Simulation summary

ZnCdSiO₄ [P2/m] by r²SCAN -> avg. NN distance at the Si site (6 neighbors) 1.825 Å
Si₅Se₅S [Cm] by GGA-PBEsol -> avg. NN distance at the Si site (6 neighbors) 2.614 Å
Hf2Nb2Si3 [C2/m] by r²SCAN -> avg. NN distance at the Si site (6 neighbors) 2.554 Å
Y₂La₄Si₃Se₃ [C2/m] by r²SCAN -> avg. NN distance at the Si site (6 neighbors) 2.996 Å
Pd₂SiS₆ [C2/m] by r2SCAN+D3(BJ) -> avg. NN distance at the Si site (6 neighbors) 2.311 Å